Simulation summary

| Crystal | Space group | Case | Functional | Remark | Result | measured |
|---|---|---|---|---|---|---|
| HfZr$_{2}$S$_{3}$Se$_{3}$ | - | 2D slab | PBEsol | - | VBM depth below vacuum 5.72 eV | - |
| Ag$_{2}$HgGeSe$_{2}$Te$_{2}$(110) surface | Fmm2 | 6.1 Å thin film | HSE06 | doubtful: the cells may differ in a second way, such as a distortion that only some of them made, so their differences needn't come from the stated change | theoretical bandgap 1.72 eV | - |
| SrPdMnGe$_{2}$ | I$\bar{4}$m2 | neutral Pd vacancy, 25 atoms per supercell, pure elements as reference | vdW-DF-C09 | doubtful: it includes the strain energy of another functional's geometry | defect formation energy 2.00 eV | - |
| Y$_{2}$CoZn | Fm$\bar{3}$m | neutral Zn on the Y site, 32 atoms per supercell, pure elements as reference | r2SCAN+rVV10 | doubtful: the cells may be in different spin or electronic states, so their differences needn't come from the stated change | defect formation energy -1.44 eV | - |
| Mo3SnS6Se2 | P3m1 | Al substituting for Sn, 1 in 4 | HSE06 | doubtful: it includes the strain energy of another functional's geometry | energy of substitution -2.08 eV | - |
| PdPtSn | P$\bar{6}$2m | - | r2SCAN+SOC | doubtful | mean density of states in a window of roughly ±0.4 eV centred on E$_{F}$ 0.273 states/eV per atom | - |
| Fe3Al2Si | P-3m1 | In substituting for Si, 1 in 9 | r2SCAN | doubtful | a 4.026 angstrom; cell length c 4.938 angstrom; mean dopant-site bond length (CN = 8) 2.638 angstrom; relative change in volume per atom 4.933 % | - |
| La$_{2}$AgGa$_{2}$(100) surface | P4/mbm | 7.1 Å thin film | MS-B86bl | doubtful: it includes the strain energy of another functional's geometry | γ$_{surf}$ 0.97 J/m^2 | - |
| Co2PtNi3 | R-3m | (0001) surface, 18.5 Å film | r2SCAN | - | workfunction 4.78 eV | - |
| VPt$_{3}$Te$_{8}$ | P$\bar{3}$m1 | Hf dopant on a Pt site (site 2 of 2), 1/9 substitution | rVV10 | - | mean density of states in a window of roughly ±0.4 eV centred on E$_{F}$ 0.540 states/eV per atom; spin polarization P close to the Fermi level 38.52 %; net μ$_{spin}$ per cell 5.024 Bohr magnetons; largest on-site spin moment 1.877 Bohr magnetons | - |
| Mg$_{4}$IrCu | I422 | Pb dopant on a Mg site, 1/32 substitution | r2SCAN | - | energy of substitution 0.54 eV | - |
| Cu$_{4}$Al$_{7}$NiO$_{16}$ | P2/m | distant dopant pair | PBEsol+DMFT | - | largest screened d-shell local moment in the paramagnetic phase 0.945 Bohr magnetons; max. instantaneous d moment 1.388 Bohr magnetons | - |
| Na$_{4}$GaI$_{5}$(010) surface | C2/m | 9.1 Å thin film | vdW-DF2 | - | VBM depth below vacuum 5.37 eV | - |
| SnGeBi$_{2}$Se$_{5}$(010) surface | Cm | 8.7 Å thin film | r2SCAN | - | γ$_{surf}$ 0.23 J/m^2 | - |
| Sn$_{3}$O$_{4}$ | Pbam | - | HSE06 | - | theoretical bandgap 1.70 eV | Sn3O4 (phase not stated): optical gap 2.73 eV (microwave-hydrothermal flower-like microspheres) |
| RbZnInAs$_{2}$ | C2/m | Cd dopant on a Zn site, 1/6 substitution | DD-r2SCANH | - | theoretical width of the largest electronic gap close to E$_{F}$ 1.260 eV; theoretical energy gap between occupied and unoccupied states 1.260 eV | - |
| Mo$_{3}$B$_{2}$ | P4/mbm | - | r2SCAN | - | a 6.013 angstrom; cell length c 3.142 angstrom | a = 6.002, c = 3.146 Å (D5a, tetragonal) |
| AgGaSeTe | I2$_{1}$2$_{1}$2$_{1}$ | P dopant on a Te site, 1/8 substitution | HSE06 | - | theoretical width of the largest electronic gap close to E$_{F}$ 1.209 eV; theoretical energy gap between occupied and unoccupied states 0.000 eV | - |
| In$_{3}$GaP$_{3}$Sb | Amm2 | - | HSE06 | - | a 4.219 angstrom; b lattice parameter 8.397 angstrom; cell length c 11.93 angstrom; ρ 4.940 g/cm^3; mean nearest-neighbour (NN) spacing 2.498 angstrom; average distance from In to its 4 nearest neighbors 2.607 angstrom | - |
| Pb$_{4}$S$_{2}$SeTe | R$\bar{3}$m | neutral S on the Se site, 32 atoms per supercell, pure elements as reference | PBEsol | - | defect formation energy 0.00 eV | - |
| MoSi2-type Au$_{2}$Al | - | Li dopant on an Al site, 1/9 substitution | r2SCAN | - | a 3.287 angstrom; cell length c 9.052 angstrom; mean dopant-site bond length (CN = 14) 2.917 angstrom; relative change in volume per atom -0.482 % | - |
| GaAl$_{3}$P$_{3}$As | Pm | neutral As vacancy, 32-atom host supercell | revTPSS | - | theoretical energy gap between occupied and unoccupied states 0.000 eV | - |
| Pt$_{2}$Au(0001) surface | P$\bar{3}$m1 | 13.9 Å thin film | EAM (force field) | - | γ$_{surf}$ 1.64 J/m^2 | - |
| Co3Sn2 | C2/m | - | r2SCAN | - | largest on-site spin moment 1.617 Bohr magnetons | - |